First-principles data

Task: estimate the HSE06 on r²SCAN geometries result for an O atom (bonded to 2 In and 1 Ga at 1.93 to 2.27 Å) in amorphous phase of In-Ga-Zn-O with 1:4:1 cation stoichiometry (quenched structure 2, no defects) (remark: such values missed their lab check; a learned potential made the glass).
Answer: ¹⁷O QCC (C_Q) 5.01 MHz

Task: estimate the DFT (r2SCAN) result for an O atom (neighbours Zn at 1.90 Å (which has 4 O), Zn at 2.05 Å (4 O), In at 2.14 Å (6 O); 2.98 Å from the defect) at an O vacancy (charge +2; the missing O was bonded to 1 In, 1 Ga and 1 Zn; nearest metals Zn at 2.3 Å, Ga at 2.7 Å, In at 3.0 Å, In at 3.1 Å and Ga at 3.4 Å) in amorphous phase of In-Ga-Zn-O with 2:1:2 cation stoichiometry (remark: such values missed their lab check; a learned potential made the glass).
Answer: ¹⁷O QCC (C_Q) -3.07 MHz and EFG asymmetry parameter η 0.67